Computed values

MgSn2O3, sheet, +2% uniaxial strain along the shortest lattice vector
functional: r²SCAN
me*: 0.83 m_e

PbSrTi2O6 (P4/mmm, no. 123)
functional: PBEsol
remark: doubtful
me*: 0.60 m_e